| crystal | symmetry | system | functional | remark | mean electron mass [electron masses] |
|---|---|---|---|---|---|
| Pb6SeTe5 | C2/m, No. 12 | - | DFT (PBE) | doubtful | 0.13 |
| LuSi2TaO8 | I-4m2 | - | r2SCAN+D3(BJ)-ATM | - | 2.01 |
| Sn2GeSiO8 | C2, No. 5 | +0.75% biaxial strain parallel to (100) | DFT (PBEsol) | - | 0.47 |
| LuBi2O4Cl | P4/mmm, No. 123 | - | DFT (PBE) | - | 0.26 |
| TiCoBi | F-43m | on the lattice of ZrCoBi | DFT (PBEsol) | - | 2.28 |
| ZnSiCS | P3m1 | - | r2SCAN meta-GGA | - | 0.36 |
| CdHgZn2S4 | P3m1, No. 156 | - | DFT (PBEsol) | - | 0.08 |
| La2ScAlO6 | P4/mmm, No. 123 | at 4 gigapascals | DFT (PBE) | - | 0.61 |
| NaCuBr2 | R-3m | - | r2SCAN meta-GGA | - | 0.27 |
| YGa2Al3N6 | P3m1, No. 156 | +3% biaxial strain parallel to (11-20) | DFT (PBE) | - | 0.21 |
| Na3AsSe3 | P2_13, No. 198 | +1.2% biaxial strain parallel to (001) | DFT-LDA | - | 2.80 |
| ScLu2AlO6 | R3 | - | WC | - | 0.60 |
| LiLaV2O7 | I-4m2, No. 119 | uniaxial strain ∥ [110]: +3%, transverse dimensions constant | PBEsol+U | - | 0.52 |
| ZrPtS2Se2 | - | sheet, +0.75% biaxial strain in its plane | r2SCAN meta-GGA | - | 0.39 |
| pyrophanite (MnTiO3) | - | -1.5% biaxial strain parallel to (0001) | DFT (PBEsol) | doubtful | 2.11 |
| TiBr2 | - | 2D slab, with the lattice vectors of ZrBr2 | WC | doubtful: the gap is so narrow that the bands may be inverted | 1.96 |